Calculated properties

According to DFT-r2SCAN, Cs2CaSnF6 (Fm-3m) has an avg. Bader charge (Cs) of 0.91 e, an avg. Bader charge (Ca) of 1.66 e, an avg. Bader charge (Sn) of 1.64 e and an avg. Bader charge (F) of -0.85 e. At the DFT-r2SCAN level, MnPt2O6 (P-31m) shows an avg. Bader charge (Mn) of 1.97 e, an avg. Bader charge (Pt) of 1.70 e and an avg. Bader charge (O) of -0.90 e. At the DFT-r2SCAN level, Mn2Pt9In (P4/mmm) shows an avg. Bader charge (Mn) of 1.13 e, an avg. Bader charge (Pt) of -0.38 e and an avg. Bader charge (In) of 1.14 e. According to DFT-r2SCAN, WCrNiIr (Pmmm) has an avg. Bader charge (W) of 0.67 e, an avg. Bader charge (Cr) of 0.76 e, an avg. Bader charge (Ni) of -0.26 e and an avg. Bader charge (Ir) of -1.17 e. According to DFT-r2SCAN, Mg2Zr (Cmcm) has an avg. Bader charge (Mg) of 0.59 e and an avg. Bader charge (Zr) of -1.18 e. According to DFT-r2SCAN, Ba8CaB6N12 (Pm-3m) has an avg. Bader charge (Ba) of 1.50 e, an avg. Bader charge (Ca) of 1.58 e, an avg. Bader charge (B) of 2.07 e and an avg. Bader charge (N) of -2.17 e. According to r²SCAN+rVV10, BaAgSe2 (P4/mmm) has an avg. Bader charge (Ag) of 0.34 e, an avg. Bader charge (Ba) of 1.47 e and an avg. Bader charge (Se) of -0.90 e. According to DFT-r2SCAN, LaSc2Zn6 (P6/mmm) has an avg. Bader charge (La) of 1.18 e, an avg. Bader charge (Sc) of 1.50 e and an avg. Bader charge (Zn) of -0.70 e. At the DFT-r2SCAN level, Mn4Co3Rh (I4/mmm) shows an avg. Bader charge (Mn) of 0.56 e, an avg. Bader charge (Co) of -0.42 e and an avg. Bader charge (Rh) of -1.00 e. At the r²SCAN+rVV10 level, Fr2CdSe2 (Ibam) shows an avg. Bader charge (Fr) of 0.78 e, an avg. Bader charge (Cd) of 0.71 e and an avg. Bader charge (Se) of -1.13 e. According to r²SCAN+rVV10, Cs2Rb3KCl6 (C2/m) has an avg. Bader charge (Cs) of 0.84 e, an avg. Bader charge (Rb) of 0.85 e, an avg. Bader charge (K) of 0.87 e and an avg. Bader charge (Cl) of -0.85 e. At the r²SCAN+rVV10 level, Ba2IrSnN (P4/mmm) shows an avg. Bader charge (Ba) of 1.23 e, an avg. Bader charge (Ir) of -0.17 e, an avg. Bader charge (Sn) of -1.07 e and an avg. Bader charge (N) of -1.23 e. According to DFT-r2SCAN, CaLa2Ga6 (P6/mmm) has an avg. Bader charge (Ca) of 1.41 e, an avg. Bader charge (La) of 1.47 e and an avg. Bader charge (Ga) of -0.72 e. According to r²SCAN+U, Cr3(PO4)2 (P21/c) has an avg. Bader charge (Cr) of 1.54 e, an avg. Bader charge (P) of 3.87 e and an avg. Bader charge (O) of -1.54 e. At the DFT-r2SCAN level, BaSrPd4Sn2 (P-6m2) shows an avg. Bader charge (Ba) of 1.30 e, an avg. Bader charge (Sr) of 1.43 e, an avg. Bader charge (Pd) of -0.74 e and an avg. Bader charge (Sn) of 0.11 e. According to DFT-r2SCAN, Zn4Ta2O9 (P-1) has an avg. Bader charge (Zn) of 1.37 e, an avg. Bader charge (Ta) of 3.03 e and an avg. Bader charge (O) of -1.28 e. At the DFT-r2SCAN level, Li2TcGaH6 (Cm) shows an avg. Bader charge (Li) of 0.89 e, an avg. Bader charge (Tc) of 0.30 e, an avg. Bader charge (Ga) of 0.49 e and an avg. Bader charge (H) of -0.43 e. At the r²SCAN+rVV10 level, C12H32N2O20P4Sn6 (P-1) shows an avg. Bader charge (N) of -1.08 e, an avg. Bader charge (H) of 0.22 e, an avg. Bader charge (Sn) of 1.46 e, an avg. Bader charge (C) of 0.04 e, an avg. Bader charge (P) of 3.78 e and an avg. Bader charge (O) of -1.46 e. According to DFT-r2SCAN, Ti4CuC2S (P-6m2) has an avg. Bader charge (Ti) of 1.58 e, an avg. Bader charge (Cu) of -0.97 e, an avg. Bader charge (C) of -2.04 e and an avg. Bader charge (S) of -1.29 e. At the DFT-r2SCAN level, Sc10Ge3As3 (P-62m) shows an avg. Bader charge (Sc) of 1.34 e, an avg. Bader charge (Ge) of -2.26 e and an avg. Bader charge (As) of -2.08 e. At the DFT-r2SCAN level, SrInIrO6 (P-31c) shows an avg. Bader charge (Sr) of 1.70 e, an avg. Bader charge (In) of 1.97 e, an avg. Bader charge (Ir) of 2.44 e and an avg. Bader charge (O) of -1.02 e. According to r²SCAN+rVV10, CsInSnCl6 (P312) has an avg. Bader charge (Cs) of 0.90 e, an avg. Bader charge (In) of 1.76 e, an avg. Bader charge (Sn) of 1.35 e and an avg. Bader charge (Cl) of -0.67 e. According to DFT-r2SCAN, MgTi (Pmmn) has an avg. Bader charge (Ti) of -0.71 e. According to DFT-r2SCAN, BaCeCrN4 (P21/m) has an avg. Bader charge (Ba) of 1.51 e, an avg. Bader charge (Ce) of 2.09 e, an avg. Bader charge (Cr) of 1.74 e and an avg. Bader charge (N) of -1.34 e.